DFT results

formula; symmetry; theory; mean atomic volume [Å³ per atom]
Pb2Hf; P2_1/m, No. 11; r2SCAN meta-GGA; 25.0
ordered Ba0.5Ca0.5Te; R3m, No. 160; DFT (PBEsol); 36.2